First-principles data

RPBE ΔSCF on r²SCAN+rVV10 geometries predicts that a surface Mo atom (bonded to 10 Mo, and to 3 C of the adsorbate; level with the adsorbate-free surface's top heavy atom) beside intact adsorbed RuCp2 on bare Mo(110) (coverage 0.89 per nm²) (remark: its lab check passed, but had no case like this; partly dissociated, with a bond stretched by over 18%) has a binding energy of the Mo 3d5/2 photoemission line (zero at the Fermi level, calibrated using one measured line) of 227.69 eV and a Mo 3d5/2 core-level shift with respect to the substrate line of -0.20 eV.

HSE06-D3(BJ)//r²SCAN+rVV10 predicts that the reaction GaCH3* → Ga* + CH3* (decomposition of an adsorbed fragment; the group's CH3 moves to a surface Ge atom that is two bonds from its site) bridging the two atoms of one dimer (Si and Si) on otherwise clean pseudomorphic Si₀.₅Ge₀.₅(001)-2×1 on Si (−2.0% in-plane strain) (2.36 nm² cell) (remark: r2SCAN+rVV10 missed its lab check on barriers; one random arrangement of the alloy; the surface rearranged as it relaxed) has a barrier height with respect to the start of the path of 1.06 eV and a reverse activation energy of 1.61 eV.

r²SCAN+rVV10 predicts that a Li atom occupying an Al lattice site in AlSb has a number of unpaired electrons in the -1 charge state of 1 and a number of unpaired electrons in the -2 charge state of 0.0.

r2SCAN predicts that IrSi (Pnma) (MnP-type structure, axes b < a < c, in shear on (001) along [010], other stresses relaxed) has a smallest iridium–silicon separation at maximum stress between atoms that were neighbours at zero strain of 2.36 Å, a max. Ir-Si interatomic distance at max. stress (zero-strain neighbor list) of 2.68 Å, a min. Si-Si distance at max. stress (neighbors defined at zero strain) of 2.59 Å, a longest Si–Si bond length at peak stress (bonds as defined in the unstrained crystal) of 2.81 Å, a min. Ir-Ir distance at max. stress (neighbors defined at zero strain) of 2.83 Å and a longest Ir–Ir bond length at peak stress (bonds as defined in the unstrained crystal) of 2.83 Å.

LDA predicts that ZrO₂:Tb (Pca2₁, 12.5% cation-site substitution, 3.12% of O sites vacant for charge balance) (stress-free, one quasi-random Zr28Tb4O62 cell, single domain, axis 1 the long one and 3 along the polarization as counted from fluorite) (remark: not checked against measurements; a more distorted form of the stress-free polar phase is lower) has a piezoelectric charge coefficient (d33) of -4.0 pm/V, a piezoelectric charge coefficient (d31) of 9.6 pm/V, a piezoelectric charge coefficient (d32) of -5.2 pm/V, a piezoelectric charge coefficient (d15) of 2.8 pm/V, a piezoelectric charge coefficient (d24) of 14.9 pm/V and a d33,f with in-plane substrate clamping, along c of -2.61 pm/V.

PBEsol on r²SCAN geometries gives Al on Zr's site (3.1 Å into the orthorhombic Hf0.5Zr0.5O2 from the electrode's outer plane that the polarization points away from; nearest its centre are Al at 0.0 Å, O at 1.8 Å and O at 1.8 Å) in a stack of orthorhombic Hf₀.₅Zr₀.₅O₂ sandwiched between two TiN(111) electrodes with 5.6 extra O/nm² (remark: atoms' shifts narrowly missed their lab check; one small model of the interface; the oxide has a head-to-head domain wall) a defect-induced initial-state O 1s CLS of a single atom at 3.2 Å from the centre of the defect of -0.05 eV, a defect-induced initial-state Ti 2p CLS of a single atom at 3.3 Å from the centre of the defect of 0.25 eV, a defect-induced initial-state O 1s CLS of a single atom at 3.3 Å from the centre of the defect of -0.14 eV, a defect-induced initial-state Hf 4f CLS of a single atom at 3.3 Å from the centre of the defect of 0.01 eV, a defect-induced initial-state Zr 3d CLS of a single atom at 3.4 Å from the centre of the defect of -0.07 eV and a defect-induced O 1s core-level binding energy shift (initial-state approximation, single atom at 3.5 Å from the defect centre, lower-valued of 2 groups there) of -0.08 eV.

HSE06 on r²SCAN geometries gives an O atom (bonded to 3 In and 1 Zn at 2.16 to 2.32 Å) in amorphous In-Zn oxide (In:Zn = 2:1) (defect-free, quenched sample 6) (remark: such values missed their lab check; a learned potential made the glass) a ¹⁷O quadrupolar coupling constant C_Q of -3.07 MHz.

PBEsol gives the band of the rock of CH3 bonded to Si (the highest in wavenumber of 3 such; 3 modes per cell) at the reacting site before the step O-SiMe3* + MgCp2 → O-Mg(C5H5)* + Si(C5H5)Me3 (earlier: SiMe3(NMe2) binds at O-H and loses NMe2 as HNMe2) on OH-terminated α-cristobalite SiO₂(101) with 4.9 single Si-OH groups per nm² (1.6 nm² cell) (remark: such values missed their lab check in r2SCAN+rVV10) a mean harmonic wavenumber weighted by IR intensity of 831 cm⁻¹.